Relaxed structures from a DFT study of these cases:
- V on Si's site with added H near the interface of nitrided SiO2 on the polar faces of 4H-SiC
- V on Si's site near the interface of nitrided SiO2 on the polar faces of 4H-SiC

They can include metastable forms and reference structures, such as a clean host or a free molecule. Learned potentials proposed many of the starting structures, and made any amorphous part.

A periodic cell (C83H3N13O62Si121V, net moment 1 μB), relaxed in HSE06:
283
Lattice="11.0972 0 0 -0.4268 11.089 0 -0.4669 -0.38 26.8402" pbc="T T T"
C 7.989 0.703 0.557
C 2.03 2.063 0.729
C 3.287 7.294 0.703
C 0.203 7.948 0.691
C 10.129 2.942 0.817
C 6.335 6.521 0.763
N 5.005 1.38 0.945
C 1.213 5.062 0.881
N 8.372 8.79 0.908
N 5.404 9.569 0.889
N 10.543 10.973 0.917
N 7.093 3.611 0.99
N 4.192 4.288 0.994
N 9.246 5.827 1.027
N 2.449 10.252 0.961
Si 9.729 1.136 1.324
Si 5.025 7.858 1.303
Si 1.99 8.553 1.345
Si 10.044 9.29 1.311
Si 7.102 10.01 1.273
Si 1.577 0.326 1.375
Si 6.681 1.905 1.365
Si 3.759 2.592 1.381
Si 0.765 3.335 1.44
Si 8.774 4.139 1.448
Si 2.944 5.52 1.442
Si 8.044 7.08 1.42
Si 4.138 10.761 1.382
Si 5.841 4.781 1.452
Si -0.162 6.253 1.482
C 9.681 1.137 3.225
C 4.991 7.777 3.214
C 1.99 8.5 3.24
C 10.124 9.242 3.221
C 7.127 10.033 3.198
C 1.577 0.382 3.261
C 6.709 1.859 3.253
C 3.712 2.595 3.272
C 0.744 3.337 3.304
C 8.828 4.092 3.312
C 5.854 4.833 3.315
C 2.881 5.569 3.307
C -0.122 6.292 3.33
C 7.975 7.061 3.291
C 4.14 10.736 3.265
Si 6.275 0.144 3.889
Si 3.286 0.873 3.9
Si 0.298 1.608 3.892
Si 8.405 2.356 3.897
Si 5.427 3.094 3.906
Si 2.452 3.834 3.921
Si 10.544 4.565 3.929
Si 7.554 5.333 3.931
Si 4.581 6.067 3.917
Si 1.589 6.79 3.918
Si 9.686 7.542 3.913
Si 6.696 8.302 3.872
Si 3.707 9.009 3.875
Si 0.72 9.741 3.881
Si 8.836 10.49 3.854
C 6.274 0.141 5.788
C 3.289 0.876 5.79
C 0.297 1.61 5.78
C 8.408 2.356 5.787
C 5.433 3.098 5.79
C 2.445 3.838 5.801
C 10.544 4.574 5.804
C 7.553 5.33 5.809
C 4.577 6.068 5.801
C 1.585 6.794 5.805
C 9.683 7.54 5.796
C 6.691 8.287 5.778
C 3.708 9.007 5.78
C 0.724 9.738 5.775
C 8.833 10.483 5.758
Si 1.58 0.372 6.393
Si 9.685 1.115 6.391
Si 6.704 1.864 6.418
Si 3.729 2.604 6.405
Si 0.73 3.341 6.402
Si 8.829 4.089 6.406
Si 5.849 4.828 6.424
Si 2.873 5.567 6.419
Si -0.132 6.308 6.411
Si 7.975 7.055 6.421
Si 4.991 7.788 6.423
Si 2.005 8.517 6.425
Si 10.114 9.26 6.408
Si 7.126 10.003 6.41
Si 4.139 10.732 6.415
C 1.583 0.368 8.273
C 9.682 1.111 8.266
C 6.702 1.867 8.307
C 3.738 2.609 8.278
C 0.727 3.347 8.278
C 8.822 4.095 8.277
C 5.844 4.827 8.312
C 2.875 5.566 8.297
C -0.138 6.315 8.286
C 7.977 7.051 8.313
C 4.989 7.783 8.315
C 2.002 8.515 8.323
C 10.116 9.261 8.298
C 7.124 9.999 8.304
C 4.138 10.731 8.313
Si -0.127 -0.102 8.915
Si 7.982 0.635 8.933
Si 4.993 1.37 8.938
Si 2.034 2.095 8.854
Si 10.087 2.844 8.858
Si 7.126 3.597 8.934
Si 4.14 4.329 8.948
Si 1.158 5.103 8.887
Si 9.263 5.811 8.93
Si 6.269 6.551 8.945
Si 0.288 8.027 8.949
Si 8.411 8.778 8.94
Si 3.284 7.282 8.96
Si 5.418 9.5 8.951
Si 2.429 10.238 8.954
C 2.045 2.138 10.689
C 10.075 2.848 10.706
C 1.155 5.124 10.749
C -0.162 -0.088 10.797
C 7.975 0.642 10.829
C 4.987 1.37 10.834
C 7.132 3.602 10.827
C 9.266 5.808 10.83
C 6.273 6.548 10.839
C 8.416 8.784 10.834
C 4.145 4.329 10.858
C 3.279 7.264 10.866
C 0.275 8.023 10.857
C 5.42 9.486 10.852
C 2.456 10.194 10.86
Si 0.72 3.354 11.132
Si 9.695 1.158 11.43
Si 6.694 1.88 11.44
Si 8.858 4.071 11.43
Si 7.988 7.052 11.435
V 1.588 0.433 11.55
Si 3.704 2.602 11.466
Si 5.863 4.826 11.477
Si 2.84 5.538 11.49
Si -0.129 6.285 11.486
Si 4.984 7.753 11.495
Si 1.98 8.485 11.495
Si 10.122 9.287 11.478
Si 7.123 10.005 11.456
Si 4.149 10.729 11.475
C 0.741 3.305 12.859
C 9.73 1.17 13.328
C 6.685 1.885 13.309
C 8.903 4.048 13.346
C 7.999 7.058 13.298
C 7.115 10.01 13.341
C 3.686 2.602 13.381
C 5.905 4.83 13.389
C 2.823 5.494 13.425
C -0.13 6.246 13.436
C 4.968 7.719 13.415
C 1.965 8.475 13.382
C 10.119 9.31 13.39
C 4.141 10.71 13.37
C 1.6 0.4 13.635
Si 0.361 1.826 13.912
Si 8.41 2.357 13.919
Si 2.211 3.729 13.88
Si -0.373 4.375 13.881
Si 7.665 5.33 13.917
Si 3.682 8.975 13.936
Si 8.81 10.553 13.942
Si 6.263 0.161 13.952
Si 5.425 3.127 13.991
Si 9.678 7.578 13.957
Si 6.701 8.263 13.967
Si 3.342 0.882 14.056
Si 4.552 5.957 14.052
Si 1.564 6.72 14.085
Si 0.72 9.73 14.108
C 0.728 3.313 15.172
H 6.716 8.26 15.447
O 7.957 5.446 15.53
O 8.409 2.194 15.558
O 3.481 8.92 15.558
O 8.574 10.742 15.577
N 6.329 0.418 15.692
O 3.683 0.978 15.667
O 4.55 5.671 15.691
N 9.509 7.761 15.671
N 5.398 3.113 15.751
N 0.738 9.386 15.843
N 1.629 6.765 15.866
Si 7.949 0.759 16.188
Si 5.1 1.479 16.306
H 0.708 3.29 16.26
Si 2.133 8.403 16.297
Si 8.993 6.304 16.426
Si 5.019 4.498 16.732
O 10.358 5.423 16.696
Si -0.618 8.746 16.714
Si 0.608 6.231 17.182
O 6.123 5.18 17.713
O 8.232 6.754 17.748
O 0.022 7.65 17.736
O 7.942 0.874 17.767
O 3.929 3.926 17.832
O 2.595 8.384 17.822
O 9.778 9.67 17.84
O 4.959 1.538 17.923
Si 6.885 6.346 18.524
O 1.154 5.632 18.612
O 5.977 7.676 18.692
O 0.291 0.642 18.817
Si 4.013 2.585 18.752
O 2.539 1.957 18.934
Si 10.021 10.466 19.219
Si 7.633 0.381 19.263
O 6.041 10.338 19.302
Si 2.475 8.833 19.352
O 2.071 10.397 19.36
Si 1.736 0.723 19.55
Si 5.546 8.841 19.731
O 9.01 -0.249 19.78
O 7.444 5.808 19.933
Si 0.684 6.362 20.026
O 3.957 8.772 19.978
O 7.414 1.72 20.134
O 10.145 6.201 20.126
O 1.438 7.819 20.088
O 4.605 2.8 20.23
O -0.371 9.821 20.567
Si 8.807 5.505 20.751
O 8.923 3.878 20.851
O 1.438 0.866 21.149
O 6.228 8.467 21.138
Si 7.914 2.7 21.332
O 1.189 5.655 21.399
Si 5.124 2.614 21.744
Si 0.219 10.695 21.825
O 6.544 3.381 21.886
O 5.438 1.077 22.168
O 8.569 6.105 22.223
O 7.63 10.412 22.164
O 8.636 1.835 22.498
Si 6.623 9.207 22.499
O 10.538 0.083 22.765
O 3.994 3.122 22.763
O 1.264 9.934 22.801
Si 8.98 0.335 23.003
Si 1.291 5.776 23.001
O 5.34 9.819 23.256
O 7.345 8.147 23.432
Si 5.294 0.238 23.544
O 1.84 4.368 23.538
Si 7.734 6.596 23.491
O 2.335 6.918 23.458
O 6.4 5.701 23.686
O -0.093 6.111 23.752
O 3.737 0.213 23.886
Si 3.189 3.665 24.041
Si 2.038 10.367 24.163
O 8.631 0.02 24.569
O 4.58 7.32 24.679
O 6.152 0.867 24.786
O 4.197 4.687 24.784
Si 5.291 5.87 24.836
O 8.642 6.535 24.806
Si 2.986 7.526 24.794
O 2.555 9.057 24.928
O 1.517 0.146 25.132
O 2.65 2.544 25.076
Si 10.126 6.05 25.108
O -0.046 2.173 25.23
O 8.28 2.365 25.365
Si 7.611 0.865 25.52
O 9.976 4.473 25.488
Si 1.43 1.663 25.692
Si 9.739 2.914 25.841
O 2.545 6.72 26.139
O -0.298 7.142 26.139
O 6.103 5.886 26.223
H 0.787 4.688 26.633

A periodic cell (C83H3N13O62Si121V, charge -1, net moment 2 μB), relaxed in HSE06:
283
Lattice="11.0972 0 0 -0.4268 11.089 0 -0.4669 -0.38 26.8402" pbc="T T T"
C 7.99 0.703 0.554
C 2.031 2.063 0.727
C 3.288 7.294 0.703
C 0.205 7.947 0.691
C 10.13 2.942 0.815
C 6.335 6.522 0.763
N 5.006 1.379 0.94
C 1.214 5.062 0.878
N 8.373 8.789 0.904
N 5.405 9.568 0.886
N 10.545 10.972 0.913
N 7.094 3.612 0.985
N 4.194 4.287 0.989
N 9.247 5.827 1.022
N 2.45 10.251 0.957
Si 9.731 1.135 1.327
Si 5.026 7.858 1.308
Si 1.992 8.552 1.348
Si 10.046 9.29 1.314
Si 7.103 10.009 1.276
Si 1.578 0.325 1.379
Si 6.682 1.905 1.366
Si 3.761 2.591 1.383
Si 0.766 3.335 1.443
Si 8.774 4.14 1.45
Si 2.946 5.519 1.443
Si 8.045 7.08 1.421
Si 4.139 10.76 1.385
Si 5.842 4.781 1.453
Si -0.162 6.253 1.483
C 9.683 1.136 3.222
C 6.711 1.859 3.249
C 4.992 7.777 3.213
C 1.991 8.499 3.238
C 10.125 9.241 3.219
C 7.128 10.033 3.195
C 1.578 0.381 3.259
C 3.713 2.594 3.27
C 0.745 3.337 3.302
C 8.829 4.092 3.308
C 5.855 4.833 3.311
C 2.882 5.568 3.304
C -0.121 6.292 3.326
C 7.976 7.061 3.289
C 4.141 10.736 3.263
Si 6.276 0.144 3.891
Si 3.286 0.872 3.905
Si 0.3 1.607 3.897
Si 8.406 2.356 3.9
Si 5.428 3.093 3.907
Si 2.454 3.833 3.924
Si 10.545 4.565 3.931
Si 7.555 5.333 3.934
Si 4.582 6.067 3.92
Si 1.589 6.789 3.92
Si 9.688 7.541 3.916
Si 6.697 8.302 3.875
Si 3.708 9.009 3.879
Si 0.721 9.741 3.886
Si 8.837 10.489 3.858
C 6.276 0.142 5.784
C 3.289 0.876 5.789
C 0.299 1.61 5.779
C 8.409 2.356 5.783
C 5.435 3.098 5.785
C 2.447 3.838 5.798
C 10.544 4.574 5.8
C 7.554 5.33 5.807
C 4.578 6.067 5.8
C 1.585 6.792 5.801
C 9.685 7.539 5.793
C 6.692 8.287 5.776
C 3.709 9.007 5.778
C 0.725 9.738 5.774
C 8.834 10.483 5.755
Si 1.58 0.372 6.411
Si 9.687 1.115 6.396
Si 6.705 1.864 6.422
Si 3.732 2.604 6.409
Si 0.731 3.341 6.407
Si 8.83 4.088 6.41
Si 5.85 4.827 6.428
Si 2.873 5.565 6.424
Si -0.131 6.308 6.416
Si 7.976 7.055 6.425
Si 4.991 7.789 6.428
Si 2.005 8.515 6.429
Si 10.116 9.26 6.415
Si 7.128 10.003 6.415
Si 4.141 10.733 6.42
C 1.583 0.369 8.282
C 9.682 1.112 8.261
C 6.702 1.867 8.305
C 3.742 2.61 8.27
C 0.727 3.348 8.271
C 8.823 4.095 8.276
C 5.846 4.827 8.31
C 2.875 5.563 8.298
C -0.137 6.314 8.286
C 7.977 7.05 8.311
C 4.989 7.783 8.315
C 2.003 8.51 8.313
C 10.116 9.26 8.293
C 7.126 9.999 8.303
C 4.142 10.731 8.304
Si -0.131 -0.103 8.938
Si 7.984 0.636 8.938
Si 4.991 1.369 8.941
Si 2.038 2.101 8.873
Si 10.092 2.841 8.861
Si 7.128 3.596 8.936
Si 1.158 5.099 8.893
Si 9.265 5.81 8.932
Si 6.27 6.551 8.948
Si 8.414 8.777 8.945
Si 4.142 4.326 8.953
Si 3.282 7.282 8.965
Si 0.29 8.03 8.952
Si 5.418 9.502 8.956
Si 2.435 10.232 8.967
C 2.076 2.191 10.68
C 10.081 2.844 10.705
C 10.882 -0.117 10.789
C 7.965 0.646 10.83
C 4.984 1.369 10.834
C 7.134 3.602 10.826
C 1.153 5.129 10.753
C 9.266 5.806 10.829
C 6.274 6.548 10.839
C 8.408 8.769 10.836
C 2.487 10.166 10.831
C 4.161 4.338 10.86
C 3.28 7.257 10.867
C 0.276 8.027 10.856
C 5.428 9.486 10.854
Si 0.738 3.346 11.133
Si 9.699 1.143 11.421
Si 6.685 1.877 11.437
Si 8.865 4.066 11.427
Si 7.985 7.049 11.434
Si 3.695 2.611 11.456
Si 5.866 4.829 11.474
Si 2.843 5.537 11.486
Si -0.126 6.292 11.481
Si 4.983 7.755 11.491
Si 1.989 8.501 11.485
Si 10.113 9.294 11.468
Si 7.125 10.003 11.453
Si 4.134 10.72 11.466
V 1.583 0.436 11.582
C 0.735 3.3 12.864
C 9.726 1.174 13.327
C 6.68 1.887 13.309
C 8.9 4.052 13.344
C 7.997 7.058 13.3
C 7.113 10.013 13.341
C 3.679 2.605 13.386
C 5.903 4.832 13.388
C 2.82 5.499 13.422
C -0.134 6.251 13.431
C 4.965 7.722 13.414
C 1.958 8.486 13.385
C 10.118 9.313 13.394
C 4.129 10.715 13.374
C 1.578 0.421 13.742
Si 6.255 0.163 13.945
Si 0.361 1.829 13.942
Si 8.41 2.357 13.91
Si 2.203 3.733 13.879
Si -0.374 4.379 13.875
Si 7.661 5.329 13.913
Si 3.675 8.981 13.934
Si 8.813 10.557 13.935
Si 5.417 3.127 13.983
Si 4.548 5.961 14.044
Si 9.678 7.583 13.952
Si 6.698 8.267 13.961
Si 3.319 0.885 14.078
Si 1.559 6.726 14.075
Si 0.717 9.755 14.124
C 0.715 3.345 15.179
H 6.714 8.26 15.443
O 7.947 5.442 15.532
O 8.41 2.197 15.555
O 3.482 8.908 15.561
O 8.58 10.74 15.578
N 6.337 0.418 15.692
O 3.7 0.987 15.688
O 4.551 5.676 15.69
N 9.51 7.752 15.674
N 5.409 3.118 15.752
N 1.623 6.754 15.866
N 0.735 9.369 15.863
Si 7.957 0.76 16.176
Si 5.118 1.485 16.305
H 0.695 3.341 16.267
Si 2.131 8.391 16.293
Si 8.987 6.298 16.422
Si 5.018 4.498 16.722
O 10.345 5.414 16.714
Si -0.617 8.73 16.719
Si 0.602 6.22 17.177
O 6.113 5.178 17.721
O 8.227 6.751 17.748
O 7.952 0.874 17.761
O 3.926 3.926 17.828
O 0.016 7.634 17.751
O 2.598 8.363 17.823
O 4.984 1.548 17.929
O 9.772 9.652 17.851
Si 6.881 6.344 18.519
O 1.152 5.622 18.613
Si 4.019 2.585 18.741
O 5.975 7.676 18.693
O 0.292 0.635 18.814
O 2.549 1.946 18.927
Si 10.018 10.461 19.216
Si 7.637 0.383 19.252
Si 2.476 8.823 19.343
O 6.045 10.338 19.302
O 2.069 10.386 19.355
Si 1.74 0.715 19.538
Si 5.545 8.842 19.727
O 9.013 -0.239 19.783
O 7.439 5.811 19.934
Si 0.682 6.36 20.016
O 3.957 8.775 19.979
O 7.409 1.72 20.129
O 10.142 6.202 20.129
O 1.442 7.814 20.093
O 4.598 2.804 20.229
O -0.375 9.82 20.569
Si 8.803 5.506 20.746
O 8.92 3.878 20.847
O 1.443 0.863 21.14
O 6.226 8.469 21.137
Si 7.91 2.698 21.325
O 1.183 5.652 21.395
Si 5.12 2.614 21.738
Si 0.22 10.697 21.818
O 6.542 3.38 21.883
O 5.436 1.077 22.165
O 8.567 6.1 22.222
O 7.637 10.407 22.165
O 8.632 1.834 22.492
Si 6.625 9.206 22.497
O 10.542 0.092 22.761
O 3.994 3.121 22.763
O 1.264 9.937 22.799
Si 8.982 0.337 23
Si 1.287 5.776 22.996
O 5.345 9.821 23.255
O 7.344 8.143 23.43
Si 5.297 0.24 23.542
O 1.84 4.369 23.534
Si 7.733 6.593 23.49
O 2.329 6.918 23.455
O 6.399 5.698 23.685
O -0.096 6.109 23.75
O 3.74 0.213 23.884
Si 3.188 3.665 24.039
Si 2.039 10.368 24.16
O 8.634 0.021 24.566
O 4.578 7.319 24.663
O 6.156 0.869 24.782
O 4.195 4.688 24.78
Si 5.289 5.871 24.834
O 8.642 6.533 24.804
Si 2.985 7.526 24.791
O 2.555 9.057 24.921
O 1.518 0.147 25.128
O 2.648 2.544 25.071
Si 10.126 6.049 25.11
O -0.045 2.172 25.227
O 8.283 2.364 25.36
Si 7.614 0.864 25.521
O 9.977 4.471 25.482
Si 1.431 1.663 25.695
Si 9.74 2.913 25.843
O 2.549 6.721 26.136
O -0.297 7.143 26.136
O 6.099 5.893 26.22
H 0.788 4.687 26.63

A periodic cell (C83H3N13O62Si121V, charge -2, net moment 3 μB), relaxed in HSE06:
283
Lattice="11.0972 0 0 -0.4268 11.089 0 -0.4669 -0.38 26.8402" pbc="T T T"
C 7.991 0.703 0.552
C 2.032 2.064 0.725
C 3.289 7.295 0.702
C 0.206 7.948 0.69
C 10.131 2.942 0.814
C 6.335 6.523 0.763
N 5.008 1.38 0.937
C 1.215 5.063 0.876
N 8.375 8.789 0.901
N 5.406 9.568 0.883
N 10.546 10.973 0.909
N 7.095 3.613 0.98
N 4.195 4.288 0.985
N 9.248 5.829 1.017
N 2.451 10.252 0.953
Si 9.732 1.135 1.329
Si 5.026 7.859 1.312
Si 10.047 9.29 1.317
Si 7.104 10.008 1.279
Si 1.579 0.325 1.381
Si 6.682 1.907 1.368
Si 3.763 2.592 1.386
Si 0.767 3.336 1.444
Si 2.946 5.52 1.444
Si 8.046 7.08 1.423
Si 1.993 8.553 1.351
Si 4.14 10.761 1.387
Si 8.774 4.141 1.451
Si 5.843 4.782 1.454
Si -0.161 6.254 1.484
C 9.684 1.137 3.22
C 6.712 1.859 3.246
C 4.993 7.777 3.212
C 1.992 8.5 3.236
C 10.126 9.242 3.217
C 7.13 10.033 3.193
C 1.579 0.382 3.256
C 3.714 2.595 3.267
C 0.746 3.338 3.299
C 8.83 4.093 3.305
C 5.856 4.835 3.309
C 2.883 5.569 3.301
C -0.12 6.293 3.323
C 7.977 7.061 3.287
C 4.143 10.736 3.26
Si 6.278 0.145 3.894
Si 3.287 0.872 3.908
Si 0.301 1.607 3.9
Si 8.407 2.357 3.902
Si 5.43 3.094 3.91
Si 2.455 3.834 3.926
Si 10.545 4.566 3.933
Si 7.556 5.334 3.938
Si 4.582 6.067 3.924
Si 1.591 6.789 3.923
Si 9.689 7.542 3.92
Si 6.698 8.303 3.88
Si 3.709 9.01 3.883
Si 0.722 9.742 3.889
Si 8.838 10.49 3.862
C 6.279 0.142 5.781
C 3.291 0.876 5.786
C 0.3 1.61 5.776
C 8.411 2.357 5.78
C 5.438 3.099 5.782
C 2.448 3.838 5.794
C 10.544 4.576 5.796
C 7.555 5.331 5.806
C 4.579 6.068 5.8
C 1.587 6.791 5.798
C 9.686 7.54 5.792
C 6.693 8.288 5.776
C 3.71 9.007 5.776
C 0.727 9.739 5.772
C 8.836 10.483 5.754
Si 1.582 0.373 6.42
Si 9.689 1.116 6.402
Si 6.707 1.865 6.426
Si 3.734 2.604 6.412
Si 0.731 3.342 6.409
Si 8.831 4.089 6.415
Si 5.85 4.827 6.435
Si 2.874 5.564 6.431
Si -0.13 6.308 6.42
Si 7.978 7.056 6.431
Si 4.992 7.79 6.436
Si 2.005 8.514 6.433
Si 10.118 9.261 6.421
Si 7.13 10.005 6.422
Si 4.143 10.734 6.425
C 1.585 0.369 8.282
C 9.684 1.114 8.26
C 6.704 1.868 8.302
C 3.747 2.609 8.262
C 0.725 3.35 8.263
C 8.823 4.096 8.275
C 5.845 4.827 8.311
C 2.877 5.561 8.299
C -0.137 6.315 8.285
C 7.978 7.052 8.311
C 4.99 7.784 8.316
C 2.003 8.507 8.307
C 10.118 9.26 8.292
C 7.129 10 8.304
C 4.145 10.732 8.299
Si 7.987 0.638 8.945
Si 4.991 1.369 8.946
Si 2.04 2.106 8.875
Si 10.094 2.841 8.865
Si 7.128 3.596 8.941
Si 1.158 5.097 8.899
Si 9.265 5.811 8.936
Si -0.129 -0.102 8.955
Si 4.142 4.32 8.967
Si 6.269 6.552 8.954
Si 3.281 7.282 8.972
Si 0.292 8.033 8.957
Si 8.418 8.78 8.954
Si 5.419 9.506 8.968
Si 2.438 10.228 8.975
C 2.082 2.232 10.658
C 10.08 2.847 10.706
C 10.863 -0.121 10.786
C 7.962 0.652 10.831
C 4.985 1.37 10.83
C 7.134 3.604 10.827
C 1.149 5.134 10.754
C 9.266 5.807 10.829
C 6.275 6.55 10.84
C 8.411 8.766 10.84
C 2.507 10.138 10.812
C 4.166 4.329 10.866
C 3.28 7.25 10.869
C 0.275 8.029 10.856
C 5.431 9.493 10.859
Si 0.741 3.346 11.133
Si 9.705 1.138 11.421
Si 6.678 1.876 11.436
Si 8.865 4.066 11.427
Si 7.984 7.051 11.434
Si 3.672 2.576 11.469
Si 5.862 4.829 11.473
Si 2.849 5.529 11.483
Si -0.125 6.298 11.478
Si 4.982 7.763 11.488
Si 1.99 8.508 11.48
Si 10.121 9.307 11.47
Si 7.126 10.005 11.451
Si 4.1 10.734 11.473
V 1.62 0.459 11.623
C 0.735 3.294 12.865
C 9.72 1.176 13.327
C 6.674 1.889 13.31
C 8.899 4.053 13.343
C 7.997 7.059 13.303
C 7.116 10.015 13.342
C 3.68 2.623 13.399
C 5.904 4.835 13.388
C 2.818 5.503 13.42
C -0.136 6.254 13.429
C 4.965 7.723 13.412
C 1.957 8.492 13.389
C 10.116 9.312 13.399
C 4.132 10.71 13.38
C 1.561 0.427 13.816
Si 6.251 0.158 13.942
Si 8.407 2.357 13.905
Si 2.204 3.735 13.88
Si -0.372 4.379 13.87
Si 7.659 5.329 13.908
Si 9.678 7.586 13.948
Si 3.676 8.985 13.933
Si 8.816 10.559 13.932
Si 3.304 0.886 14.042
Si 0.359 1.826 13.955
Si 5.41 3.131 13.982
Si 4.546 5.962 14.037
Si 6.696 8.27 13.957
Si 1.558 6.729 14.065
Si 0.713 9.769 14.13
C 0.71 3.36 15.18
H 6.714 8.262 15.44
O 7.941 5.438 15.533
O 8.411 2.202 15.555
O 3.485 8.892 15.566
O 8.587 10.74 15.581
N 6.345 0.415 15.694
O 3.714 0.992 15.67
O 4.553 5.677 15.69
N 9.512 7.741 15.678
N 5.424 3.119 15.756
N 1.618 6.743 15.866
N 0.736 9.354 15.875
Si 7.962 0.761 16.167
Si 5.12 1.482 16.291
H 0.689 3.365 16.268
Si 2.131 8.38 16.286
Si 8.984 6.29 16.418
Si 5.017 4.495 16.713
O 10.336 5.404 16.729
Si -0.614 8.716 16.72
Si 0.599 6.21 17.171
O 6.104 5.175 17.73
O 7.964 0.874 17.758
O 3.925 3.924 17.826
O 8.226 6.743 17.75
O 0.012 7.619 17.762
O 2.599 8.348 17.822
O 4.987 1.542 17.924
O 9.768 9.634 17.859
Si 6.878 6.342 18.513
O 1.151 5.613 18.614
Si 4.02 2.578 18.727
O 5.975 7.677 18.693
O 0.287 0.628 18.814
O 2.548 1.941 18.924
Si 7.639 0.384 19.241
Si 10.014 10.453 19.212
Si 2.475 8.817 19.335
O 6.047 10.339 19.302
O 2.065 10.379 19.354
Si 1.738 0.71 19.529
Si 5.543 8.844 19.722
O 9.012 -0.24 19.787
O 7.432 5.815 19.937
Si 0.679 6.361 20.006
O 3.956 8.777 19.978
O 7.408 1.717 20.126
O 10.138 6.203 20.131
O 1.444 7.811 20.097
O 4.592 2.797 20.223
O -0.38 9.815 20.572
Si 8.798 5.508 20.741
O 8.915 3.878 20.845
O 1.442 0.861 21.134
O 6.222 8.471 21.136
Si 7.907 2.697 21.318
O 1.176 5.652 21.392
Si 5.116 2.61 21.728
Si 0.218 10.697 21.813
O 6.537 3.376 21.878
O 5.435 1.075 22.162
O 8.566 6.098 22.221
O 7.637 10.405 22.167
O 8.629 1.835 22.488
Si 6.623 9.205 22.494
O 10.542 0.095 22.758
O 3.992 3.117 22.758
O 1.262 9.94 22.797
Si 8.982 0.338 22.998
Si 1.283 5.777 22.99
O 5.344 9.821 23.256
O 7.34 8.14 23.427
Si 5.298 0.241 23.541
O 1.839 4.37 23.527
Si 7.732 6.59 23.488
O 2.323 6.92 23.452
O 6.4 5.694 23.684
O -0.099 6.108 23.749
O 3.74 0.214 23.884
Si 3.186 3.664 24.033
Si 2.038 10.37 24.158
O 8.634 0.023 24.564
O 4.576 7.318 24.649
O 6.159 0.87 24.778
O 4.194 4.687 24.773
Si 5.287 5.871 24.831
O 8.642 6.535 24.802
Si 2.983 7.526 24.787
O 2.556 9.058 24.916
O 1.518 0.149 25.124
O 2.646 2.544 25.064
Si 10.125 6.048 25.111
O -0.045 2.173 25.225
O 8.284 2.364 25.357
Si 7.616 0.864 25.524
O 9.976 4.47 25.477
Si 1.43 1.663 25.697
Si 9.74 2.913 25.845
O 2.554 6.723 26.133
O -0.297 7.144 26.133
O 6.094 5.898 26.217
H 0.79 4.688 26.627
